Simulation summary

When iron replacing gallium adjacent to tin replacing gallium in β-Ga2O3 in C2/m, monoclinic (ground-state structure at each charge state q) is calculated with HSE06 (remark: the supercell may bias an open shell's anisotropy; not checked against measurements), the Fermi level above E_V at which the stable charge state changes between +1 and 0, for a hydrostatic volume change of -1.5% is 3.366 eV, the Fermi level above E_V at which the stable charge state changes between +1 and 0, for a hydrostatic volume change of +1.5% is 3.274 eV, the thermodynamic transition level ε(+1/0) relative to the valence band maximum under -2% biaxial strain in the (001) plane is 3.426 eV, the thermodynamic transition level ε(+1/0) relative to the valence band maximum under +2% biaxial strain in the (001) plane is 3.091 eV, the (+1/0) charge transition level above the VBM at -1% strain under uniaxial stress along [100] is 3.329 eV and the (+1/0) charge transition level above the VBM at +1% strain under uniaxial stress along [100] is 3.309 eV.
We ran HSE06 on bismuth on a lattice site adjacent to sulfur on a lattice site in diamond-cubic Ge (ground-state structure at each charge state q) and found that its Fermi level above E_V at which the stable charge state changes between +1 and -1, for a hydrostatic volume change of -1.5% is 0.679 eV, its Fermi level above E_V at which the stable charge state changes between +1 and -1, for a hydrostatic volume change of +1.5% is 0.677 eV, its charge transition level ε(+1/-1) relative to the VBM at -2% biaxial strain in the (001) plane, most favorable defect orientation is 0.474 eV, its charge transition level ε(+1/-1) relative to the VBM at +2% biaxial strain in the (001) plane, most favorable defect orientation is 0.440 eV and its ε(+1/-1) − E_VBM for the lowest-energy orientation under [110] uniaxial stress at -1% strain is 0.594 eV.
When palladium replacing indium in zinc-blende InP (ground-state structure at each charge state q) is calculated with HSE06 (remark: the spin is unsure), the Fermi level above E_V at which the stable charge state changes between 0 and -1, for a hydrostatic volume change of -1.5% is 0.706 eV, the Fermi level above E_V at which the stable charge state changes between 0 and -1, for a hydrostatic volume change of +1.5% is 0.714 eV, the charge transition level ε(0/-1) relative to the VBM at -2% biaxial strain in the (001) plane, most favorable defect orientation is 0.530 eV, the charge transition level ε(0/-1) relative to the VBM at +2% biaxial strain in the (001) plane, most favorable defect orientation is 0.517 eV, the ε(0/-1) − E_VBM for the lowest-energy orientation under [110] uniaxial stress at -1% strain is 0.642 eV and the ε(0/-1) − E_VBM for the lowest-energy orientation under [110] uniaxial stress at +1% strain is 0.627 eV.
We ran HSE06 on gallium replacing silicon adjacent to interstitial copper in alpha-quartz SiO2 (ground-state structure at each charge state q) (remark: the supercell may bias an open shell's anisotropy; not checked against measurements) and found that its Fermi level above E_V at which the stable charge state changes between +1 and 0, for a hydrostatic volume change of -1.5% is 2.761 eV, its Fermi level above E_V at which the stable charge state changes between +1 and 0, for a hydrostatic volume change of +1.5% is 2.709 eV, its thermodynamic transition level ε(+1/0) relative to the valence band maximum under -2% biaxial strain in the (001) plane is 2.768 eV, its thermodynamic transition level ε(+1/0) relative to the valence band maximum under +2% biaxial strain in the (001) plane is 2.682 eV, its ε(+1/0) − E_VBM for the lowest-energy orientation under [100] uniaxial stress at -1% strain is 2.748 eV and its ε(+1/0) − E_VBM for the lowest-energy orientation under [100] uniaxial stress at +1% strain is 2.746 eV.